Sr-Mg-Zn compound Sr3Mg9Zn2 [Immm, orthorhombic] by r²SCAN -> formation energy from the elements -0.04 eV per atom